DFT results

the gas-phase ion-pair formation e⁻ + CuCl(NH3) → Cu(NH3)⁺ + Cl⁻ + e⁻ was studied in PBE0-D3(BJ)//ωB97X-D3(BJ) (remark: not checked against measurements), where its thermochemical reaction threshold ΔE(0 K) equals 7.22 eV.
Within scalar-relativistic r2SCAN, the nitrogen–rhenium neutral-atom pair in isolation (lowest electronic state found, positive if the Re end is positive) is found to have a permanent dipole moment (PDM) at R = 1.1 Å of -0.41 D, a permanent dipole moment (PDM) at R = 1.2 Å of 0.58 D, a permanent dipole moment (PDM) at R = 1.3 Å of 0.23 D, a permanent dipole moment (PDM) at R = 1.4 Å of 1.01 D and a permanent dipole moment (PDM) at R = 1.5 Å of 1.63 D.
Within r2SCAN, hexagonal Re$_{2}$Hf (space group P6$_{3}$/mmc, No. 194) (r2SCAN structure) is found to have a specific Sharvin conductance, (0001) plane of 0.637 ×10¹⁵ S/m², a specific Sharvin conductance, (10$\bar{1}$0) plane of 0.576 ×10¹⁵ S/m², a specific Sharvin conductance, (11$\bar{2}$0) plane of 0.586 ×10¹⁵ S/m² and a specific Sharvin conductance, (10$\bar{1}$1) plane of 0.616 ×10¹⁵ S/m².
The reaction Si-O + HF → Si-F + H-O of one molecule with one Si-O bond in P2O5-SiO2 glass with an atomic ratio Si:P of 8:1 (model composition Si$_{32}$P$_{4}$O$_{74}$) (lowest found in a search over such bonds) was studied in PBE0-D3(BJ) on r2SCAN+rVV10 geometries (remark: the same calculation in r2SCAN+rVV10 missed its lab check on reaction energies; the glass is a bond-switching model), where its ΔE$_{r}$ with respect to the isolated gas molecule and the empty glass host (exothermic if < 0) equals -0.85 eV.
Within PBEsol, wurtzite GaN co-doped with Be (16.7% of cation sites) and Zr (16.7% of cation sites) (stress-free, one quasi-random Ga32Be8Zr8N48 cell, single domain) (remark: the same calculation in r2SCAN+rVV10 missed its lab check) is found to have a piezoelectric charge coefficient (d33) of 12.1 pm/V, a piezoelectric charge coefficient (d31) of -4.9 pm/V, a piezoelectric charge coefficient (d15) of -2.7 pm/V and a film piezoelectric modulus d33,f under substrate clamping, along c of 7.84 pm/V.
cubic nickel monoaluminide (space group Pm$\bar{3}$m, No. 221) (under a constant hydrostatic tension of 2 GPa, in tension along [111], other stresses relaxed, stress and strain counted from the hydrostatic state) was studied in r2SCAN (remark: past the first instability in r2SCAN), where its lowest vibrational frequency of a small supercell strained 12.5% in tension (rigid translations removed, imaginary shown as negative) equals -0.63 THz, its lowest vibrational frequency of a small supercell strained 15% in tension (rigid translations removed, imaginary shown as negative) equals -1.37 THz and its lowest vibrational frequency of a small supercell strained 17.5% in tension (rigid translations removed, imaginary shown as negative) equals -1.82 THz.
(tert-butyl)phosphine adsorbed on amorphous SiO$_{2}$ after drying, with exposed, strained Si and a free OH coverage of 1.4 per nm² (1.45 nm² cell) was studied in rev-vdW-DF2//r2SCAN+rVV10 (remark: not checked against measurements; one patch of a glass that a learned potential made; the slab has a lower form), where its molecular adsorption energy (negative if bound) equals -1.18 eV.
Within HSE06, tetragonal P42/nmc ZrO$_{2}$ with B substituting 6.25% of the cation sites and charge-compensating vacancies on 1.56% of the O sites (stress-free, one quasi-random Zr30B2O63 cell) (remark: not checked against measurements; the tetragonal cell is distorted, and is tetragonal only on average) is found to have a mean electronic dielectric constant of 4.57.
Within r2SCAN ΔSCF, a Zn atom (neighbours O at 1.95, 2.00 and 2.05 Å; H at 1.69 Å; nearest metal Zn at 2.93 Å; 1.69 Å from the defect) at interstitial H (charge -1; as H on metal; nearest metals Zn at 1.7 Å, In at 1.9 Å, Zn at 2.6 Å, Zn at 2.8 Å and Zn at 3.2 Å) in indium zinc oxide (amorphous, 1 In per 3 Zn) (remark: not checked against measurements; a learned potential made the glass; usually not the lowest form at this charge; without the cell's charged background, about 0.2 eV higher per unit of positive charge) is found to have a core-electron binding energy shift ΔCEBE of Zn 2p from the Zn mean in the defect-free film of -0.06 eV.
the fluorine–niobium neutral-atom pair in isolation (lowest electronic state found, relative to the separate atoms) was studied in scalar-relativistic Hartree-Fock (remark: not checked against measurements), where its interaction potential at an internuclear distance of 0.2 Å equals 7083.7 eV, its interaction potential at an internuclear distance of 0.25 Å equals 4442.8 eV, its interaction potential at an internuclear distance of 0.3 Å equals 2901.8 eV, its interaction potential at an internuclear distance of 0.35 Å equals 1972.5 eV, its interaction potential at an internuclear distance of 0.4 Å equals 1393.2 eV and its interaction potential at an internuclear distance of 0.45 Å equals 1017.1 eV.
the gas-phase reaction Y(hfac)3 → Y(hfac)2 + hfac (hfac: hexafluoroacetylacetonato) was studied in r2SCAN-D4//PBE0-D3(BJ) (remark: not checked against measurements), where its bond dissociation enthalpy at 298 K equals 448.6 kJ/mol.
Within HSE06 on r2SCAN+rVV10 geometries, polar orthorhombic (Pca21) Hf$_{0.5}$Zr$_{0.5}$O$_{2}$ with V on 12.5% of the cation sites and N on 6.25% of the anion sites (stress-free, one quasi-random Hf14Zr14V4O60N4 cell, lowest unconstrained path found for polarization reversal in 32 formula units) (remark: not checked against measurements) is found to have an activation barrier for ferroelectric switching of 49.7 meV per formula unit.
Within HSE06, Hg on Ga's site in InGaZnO4 (space group P2/m) (Ga and Zn ordered in rows, charge 0, spin 1/2, about Cs symmetry, nucleus: O with 2 Zn at 1.94 Å, 1 Ga at 2.02 Å and 1 Hg at 2.20 Å, 2.72 Å from the atom with the most spin) is found to have a ¹⁷O A-tensor eigenvalue of smallest magnitude of 3.47 MHz, a ¹⁷O principal hyperfine coupling constant (middle by magnitude) of 3.49 MHz, a ¹⁷O A-tensor eigenvalue of largest magnitude of -64.6 MHz and an A$_{iso}$^core(¹⁷O) of 19.4 MHz.
orthorhombic Rh$_{2}$Si (space group Pnma, No. 62) (0.2 at.% excess Rh) was studied in RPBE + transition-state theory with r2SCAN vibrations (remark: the same calculation in r2SCAN missed its lab check on diffusion in compounds; a lower path may exist), where its activation energy for net-transport (not tracer) diffusion of Rh along the a axis at 300 °C equals 3.16 eV, its log₁₀(D$_{a}$ / cm² s⁻¹) for net Rh transport at 100 °C (non-tracer) equals -41.9, its log₁₀(D$_{a}$ / cm² s⁻¹) for net Rh transport at 300 °C (non-tracer) equals -27.6 and its log₁₀(D$_{a}$ / cm² s⁻¹) for net Rh transport at 400 °C (non-tracer) equals -23.5.
the gas-phase dissociative ionization e⁻ + WO(OMe)2 → WO(OMe) + OCH3⁺ (rearranged) + 2 e⁻ was studied in B2GP-PLYP-D3(BJ)//ωB97X-D3(BJ) (remark: not checked against measurements), where its thermochemical reaction threshold ΔE(0 K) equals 12.27 eV.
the gas-phase dissociative ionization e⁻ + Rh(Me-amd)(C2H4) → Rh(C2H4)⁺ + Me-amd + 2 e⁻ (Me-amd: N,N'-dimethylacetamidinato) was studied in B2GP-PLYP-D3(BJ)//ωB97X-D3(BJ) (remark: not checked against measurements), where its thermochemical reaction threshold ΔE(0 K) equals 10.56 eV.
A Zn atom (bonded to 4 O and 1 H; to 4 O without the defect; 1.76 Å from the defect) at interstitial H (charge -1; as H on metal; nearest metals Zn at 1.7 Å, Zn at 1.8 Å, Zn at 1.9 Å, In at 3.3 Å and In at 3.3 Å) in amorphous In-Ga-Zn oxide (In:Ga:Zn = 5:1:3) was studied in LAK on r2SCAN geometries (remark: such values missed their lab check; a learned potential made the glass; usually not the lowest form at this charge), where its QCC C_Q for Zn-67 equals 13.8 MHz.
The Ta interstitial (Ta$_\text{i}$) in diamond-cubic germanium (in the lowest form on its migration path) was studied in PBEsol (remark: the same calculation in r2SCAN missed its lab check), where its charge-state +1 relaxation volume, Fermi level pinned to the valence band edge equals 17.6 Å3 and its relaxation volume in charge state +1 with the Fermi level at the conduction band minimum equals 24.7 Å3.
Ir_6 on 2D hexagonal BN (monolayer) (lowest form found, unreacted with the surface) was studied in r2SCAN+rVV10 (remark: this method missed its lab check), where its cluster binding energy per atom vs. separated adatoms on the surface (positive = bound) equals 3.28 eV, its energy to remove one atom from the cluster as an isolated adatom equals 5.04 eV, its energy per atom relative to the bulk metal equals 3.24 eV, its E$_{b}$/n relative to isolated gas-phase atoms (positive = bound) equals 4.34 eV, its energy required to break up into separate 4- and 2-atom clusters on the surface equals 5.47 eV and its energy required to break up into separate 3- and 3-atom clusters on the surface equals 5.91 eV.
A Mo atom (in C10H24MoN3; bonded to 3 N, and to 2 Mo of the surface) of reacted Mo(NtBu)2(NMe2)2 (split into C10H24MoN3 (on Mo) and C2H6N (on Mo)) on adsorbate-free Mo(110) (coverage 0.65 per nm²) was studied in RPBE ΔSCF on r2SCAN+rVV10 geometries (remark: its lab check passed, but had no case like this; other products may be lower; less sure for a transition metal in a compound), where its binding energy of the Mo 3d5/2 photoemission line (zero at the Fermi level, calibrated using one measured line) equals 228.27 eV and its XPS chemical shift of Mo 3d5/2 from the substrate component equals 0.38 eV.
An O atom (bonded to 1 In, 1 Ga and 2 Zn; 2.85 Å from the defect) at interstitial H (charge -1; as H on metal; nearest metals Zn at 1.7 Å, Zn at 1.8 Å, Zn at 2.7 Å, Zn at 3.1 Å and Zn at 3.2 Å) in a-InGaZnO (In:Ga:Zn = 5:1:6) was studied in r2SCAN (remark: not checked against measurements; a learned potential made the glass; usually not the lowest form at this charge; without the cell's charged background, about 0.2 eV higher per unit of positive charge; with the core hole its sign may differ), where its O 1s XPS binding energy shift (initial-state approximation) referenced to the mean of all O sites in the defect-free film equals 0.10 eV and its initial-state O 1s core-level binding energy shift relative to the same atom in the defect-free structure equals -0.21 eV.
wurtzite-structure GaN with 8.33% of its cation sites occupied by Er (stress-free, one quasi-random Ga44Er4N48 cell) was studied in HSE06 (remark: not checked against measurements), where its basal-plane static dielectric constant at fixed strain equals 9.67 and its static dielectric constant along c at fixed strain equals 11.09.
Within optB88-vdW//rev-vdW-DF2, IrAl(110) slab, Al/Ir-terminated, with adsorbed atomic Cl (remark: the same calculation in rev-vdW-DF2 missed its lab check) is found to have an adsorption energy (negative values indicate binding) of -3.26 eV and a reaction energy of formation from gaseous HCl and gaseous H$_{2}$ of -1.05 eV.
Within ωB97M-V//ωB97X-D3(BJ), the gas-phase dissociative ionization e⁻ + Se(NMe2)(OH) → Se(NMe2)⁺ + OH + 2 e⁻ (remark: not checked against measurements) is found to have a thermochemical reaction threshold ΔE(0 K) of 10.33 eV.